Computed values

When Zr4WZn3 [P4/mmm] is calculated with DFT (r2SCAN), the mean interband ε2 from 800 to 2500 nm is 33.

When SrRhSi2 [P21/m] is calculated with DFT (r2SCAN), the mean interband ε2 from 800 to 2500 nm is 20.

When La2PdGe3 [Fmmm] is calculated with DFT (r2SCAN), the mean interband ε2 from 800 to 2500 nm is 21.

We ran DFT (r2SCAN) on Ni4Pt3 [I4/mmm] and found that its mean interband ε2 from 800 to 2500 nm is 50.